KCaBiF6 (130) surface (No. 63) | r2SCAN meta-GGA | surface energy: 0.38 J/m²
Li2SnO3 (C2/m), (001) surface | r2SCAN meta-GGA (remark: may be polar) | surface energy: 2.78 J/m²
Cu13Be3Ge2 (0001) surface (No. 187) | r2SCAN meta-GGA | surface energy: 1.40 J/m²
Cs2NaAs (110) surface (No. 63) | r²SCAN+rVV10 | surface energy: 0.36 J/m²
HoCuIn (11-21) surface (No. 189) | r2SCAN meta-GGA | surface energy: 1.22 J/m²
Ni(NO3)2 (P-1), (010) surface | DFT (PBEsol) | surface energy: 0.12 J/m²
RbPaO3 (Pm-3m), (100) surface | r²SCAN+rVV10 | surface energy: 1.06 J/m²
LiInI2 (103) surface (No. 122) | r²SCAN+rVV10 (remark: perhaps lowered by a distortion) | surface energy: 0.17 J/m²
SrLa7Al8O24 (10-14) surface (No. 221) | r2SCAN meta-GGA | surface energy: 1.59 J/m²
YHf2ZrN4 (10-11) surface (No. 194) | r2SCAN meta-GGA | surface energy: 2.12 J/m²
Al16AsP15 (P2/m), (001) surface | r2SCAN meta-GGA | surface energy: 0.33 J/m²
rhombohedral potassium metaniobate (11-20) surface | r2SCAN meta-GGA | surface energy: 1.02 J/m²
LaTaON2 (lanthanum tantalum oxynitride) (No. 33), (111) surface plane | r2SCAN meta-GGA | surface energy: 1.68 J/m²
LiRh2O4 (021) surface (No. 31) | r2SCAN meta-GGA | surface energy: 1.33 J/m²
MgZnO2 (110) surface (No. 65) | r2SCAN meta-GGA | surface energy: 0.80 J/m²
HfGa (101) surface (No. 63) | DFT (PBEsol) | surface energy: 1.85 J/m²
Na15LiRh8F48 (0001) surface (No. 143) | r2SCAN meta-GGA | surface energy: 0.27 J/m²
LiSrP (P63/mmc), (10-11) surface | r2SCAN meta-GGA (remark: may be polar) | surface energy: 1.04 J/m²
AgCuSe (silver copper selenide) (No. 63), (010) surface plane | r2SCAN meta-GGA (remark: perhaps lowered by a distortion) | surface energy: 0.34 J/m²
Co3Ni2Pd (10-1) surface (No. 12) | r2SCAN meta-GGA | surface energy: 1.97 J/m²
TiTaN2 (P-6m2), (21-30) surface | r2SCAN meta-GGA | surface energy: 2.85 J/m²
Zr3In (Pmma), (116) surface | r2SCAN meta-GGA | surface energy: 1.58 J/m²
Cs2Mo2O7 (dicesium dimolybdate) (No. 2), (001) surface plane | r2SCAN meta-GGA | surface energy: 0.14 J/m²
Li2BaSnSe4 (001) surface (No. 121) | r2SCAN meta-GGA | surface energy: 0.45 J/m²